In4AlPAs4 [Imm2, #44] by DFT (r2SCAN) -> heat of formation -0.43 eV/atom